DFT results

With HSE06 (partly with r²SCAN force constants) + T-matrix and Boltzmann transport, we obtain for S on O's site in α-Al2O3 (R-3c) (charge +4, S relaxed off the site, like an interstitial beside a vacancy, no free-carrier scattering, 1e20 defects/cm³, averaged over directions) (remark: the same calculation in r2SCAN missed its lab check on dopants that give free carriers; the defect's scattering is probably a little low) a loss of lattice thermal conductivity (LTC) at 300 K of 38 % and a Δ(1/κ) at 300 K of 16 m K/kW. Calculations on an O atom (neighbours Ga at 1.83 Å (which has 4 O), Ga at 1.83 Å (4 O), Ga at 1.98 Å (5 O)) in a-GaZnO (Ga:Zn = 5:1) (defect-free, quenched sample 7, 1 eV broadening, energy scale calibrated to ZnO's measured peak) with r²SCAN with a full core hole (remark: such values missed their lab check; a learned potential made the glass) yield an O K-edge absorption onset at a cross section of 0.25 Mb of 532.95 eV, a center of gravity of the O K-edge absorption from 528 to 548 eV of 539.06 eV, a location of the 1st of 4 maxima in the O K-edge absorption cross-section of 534.6 eV, an energy of the 2nd of 4 peaks in the O K-edge XANES of 536.8 eV, an energy position of peak 3 of 4 in the O K-edge absorption spectrum of 541.0 eV and an O K-edge XAS peak position (4th of 4 peaks) of 545.3 eV. With LAK on r²SCAN geometries, we obtain for an O atom (bonded to 2 In and 1 Zn at 1.87 to 2.15 Å) in amorphous indium gallium zinc oxide with an atomic ratio of In:Ga:Zn = 1:1:2 (defect-free, quenched sample 7) (remark: such values missed their lab check; a learned potential made the glass) a ¹⁷O C_Q of 3.74 MHz. With DFT (PBEsol), we obtain for N segregated to the coincidence interface between Cu(111) and Al-terminated wurtzite AlN(0001) (one solute atom per 0.72 nm², matched at 13:9 surface cells, rotated by 13.9°, AlN strained by -2.2% and -2.2%) (remark: the same calculation in r2SCAN missed its lab check; an idealized interface, with no sites tried inside the AlN; the conductor would break within itself first) an effect of solute on work of separation, per solute atom, Rice-Wang (positive = cohesion-enhancing, negative = embrittling), Cu-side fracture surface carrying the solute of 1.00 eV.